Simulation summary

Task: estimate the r2SCAN meta-GGA result for Re_Ni in a-Ni50Zr50 (mean over sites) (remark: not checked against measurements; a learned potential made the glass; only 1 site gave a value; sites were chosen for an easy hop of the host's atom).
Answer: binding energy to a neighboring Ni vacancy (positive = attractive) -0.13 eV and jump barrier into an adjacent nickel vacancy 0.75 eV

Task: estimate the RPBE on r2SCAN geometries result for B_Ni in a-Ni50Zr50 (mean over sites) (remark: not checked against measurements; a learned potential made the glass; only 2 sites gave a value; sites were chosen for an easy hop of the host's atom).
Answer: binding energy to a neighboring Ni vacancy (positive = attractive) 0.11 eV and jump barrier into an adjacent nickel vacancy 1.04 eV